derived from the study of a defect (r2SCAN+rVV10, against HSE06's band edges) gives the Ca_K defect in tetragonal Cs3KAu2Br2 (P4/mmm) a defect formation energy of the ionised donor at the conduction band edge of 0.62 eV.